DFT results

We ran PBE+D3(BJ) on Nb3SeS5 in Cm, #8 and found that its energy of mixing from NbSe2 and NbS2 in the R3m structure is -1.521 meV/atom.